{"compound": "Y4PdAuPb2", "space_group": "Pm", "system": "1 + 1 superlattice", "method": "OFR2", "density of states within about 0.4 eV of the Fermi level [states/eV per atom]": 0.621}
{"compound": "tetragonal MgPbBi2", "space_group": "P4/mmm, #123", "method": "DFT-HSE06", "density of states within about 0.4 eV of the Fermi level [states/eV per atom]": 0.431}
{"compound": "orthorhombic TaPt2", "space_group": "Cmcm, #63", "method": "DFT-PBEsol", "density of states within about 0.4 eV of the Fermi level [states/eV per atom]": 0.475}
{"compound": "orthorhombic CoRhIn4", "space_group": "Pmmm, #47", "system": "1 + 1 superlattice", "method": "DFT (LDA)", "density of states within about 0.4 eV of the Fermi level [states/eV per atom]": 0.605}
{"compound": "monoclinic Co2CuPtNi2Si6", "space_group": "Pm, #6", "system": "1 + 1 superlattice", "method": "v2-sregTM", "density of states within about 0.4 eV of the Fermi level [states/eV per atom]": 0.462}
{"compound": "Zr2MoWSe8", "space_group": "Pm", "system": "1 + 1 superlattice", "method": "r²SCAN+D3(BJ)", "density of states within about 0.4 eV of the Fermi level [states/eV per atom]": 0.496}
{"compound": "cubic TaCo2", "space_group": "Fd-3m, #227", "method": "DFT-HSE06", "density of states within about 0.4 eV of the Fermi level [states/eV per atom]": 0.800, "spin polarisation near the Fermi level [%]": 12.20, "largest spin moment on one atom [μB]": 1.512}
{"compound": "orthorhombic Sc4Zn2SeS", "space_group": "Amm2, #38", "system": "1 + 1 superlattice", "method": "vdW-DF3-opt1", "density of states within about 0.4 eV of the Fermi level [states/eV per atom]": 0.679}
{"compound": "A15 Nb3Te", "method": "OFR2", "density of states within about 0.4 eV of the Fermi level [states/eV per atom]": 0.523}
{"compound": "BaSrZn4Bi4", "space_group": "P4/mmm", "system": "1 + 1 superlattice", "method": "BLYP", "remark": "doubtful: the k-mesh, or the interpolation on it, may be too coarse", "density of states within about 0.4 eV of the Fermi level [states/eV per atom]": 0.295}
{"compound": "tetragonal Mn2Rh2Co2AlGa", "space_group": "P-4m2, #115", "system": "2 + 2 superlattice", "method": "DFT-HSE06", "density of states within about 0.4 eV of the Fermi level [states/eV per atom]": 0.392, "spin polarisation near the Fermi level [%]": -40.95, "largest spin moment on one atom [μB]": 3.908}
{"compound": "trigonal Cr3Fe3N2", "space_group": "P321, #150", "system": "1 + 1 superlattice", "method": "DFT-PBEsol", "density of states within about 0.4 eV of the Fermi level [states/eV per atom]": 1.135, "spin polarisation near the Fermi level [%]": 2.67, "largest spin moment on one atom [μB]": 1.711}
{"compound": "tetragonal Cu2AlFeS4", "space_group": "I-4, #82", "method": "r²SCAN+SOC", "density of states within about 0.4 eV of the Fermi level [states/eV per atom]": 0.282, "largest spin moment on one atom [μB]": 3.595, "largest orbital moment on one atom, in size [μB]": 0.038}
{"compound": "rhombohedral ZnGeP2", "space_group": "R3m, #160", "method": "BEEF-vdW", "density of states within about 0.4 eV of the Fermi level [states/eV per atom]": 0.129}
{"compound": "orthorhombic SrPd2Ga", "space_group": "Pmmn, #59", "method": "optB88-vdW", "density of states within about 0.4 eV of the Fermi level [states/eV per atom]": 0.344}
{"compound": "tetragonal Zr2Rh", "space_group": "I4/mmm, #139", "method": "PBEsol+SOC", "density of states within about 0.4 eV of the Fermi level [states/eV per atom]": 0.846}
{"compound": "monoclinic TiWCoCu", "space_group": "Pm, #6", "method": "DFT-PBEsol", "density of states within about 0.4 eV of the Fermi level [states/eV per atom]": 0.814, "spin polarisation near the Fermi level [%]": -2.06}
{"compound": "HfPdNiGa", "space_group": "F-43m", "method": "OFR2", "density of states within about 0.4 eV of the Fermi level [states/eV per atom]": 0.586}
{"compound": "cubic Co3Al", "space_group": "Fm-3m, #225", "method": "DFT-PBEsol", "density of states within about 0.4 eV of the Fermi level [states/eV per atom]": 1.181, "spin polarisation near the Fermi level [%]": -63.83, "largest spin moment on one atom [μB]": 1.692}
{"compound": "Ti6TaNb", "space_group": "P21/m", "system": "2 + 2 superlattice", "method": "DFT-PBEsol", "density of states within about 0.4 eV of the Fermi level [states/eV per atom]": 1.333}
{"compound": "orthorhombic MoFe3", "space_group": "Cmcm, #63", "method": "DFT-PBEsol", "density of states within about 0.4 eV of the Fermi level [states/eV per atom]": 1.028, "spin polarisation near the Fermi level [%]": -6.66, "largest spin moment on one atom [μB]": 2.317}
{"compound": "orthorhombic TaCuNiPd", "space_group": "Pmm2, #25", "system": "2 + 2 superlattice", "method": "DFT-r2SCAN", "density of states within about 0.4 eV of the Fermi level [states/eV per atom]": 0.550}
{"compound": "V2AlC MAX phase", "space_group": "P63/mmc", "method": "vdW-DF", "density of states within about 0.4 eV of the Fermi level [states/eV per atom]": 0.563}
{"compound": "orthorhombic RuPtCuAl3", "space_group": "Cmmm, #65", "system": "1 + 1 superlattice", "method": "LDA (VWN)", "density of states within about 0.4 eV of the Fermi level [states/eV per atom]": 0.372}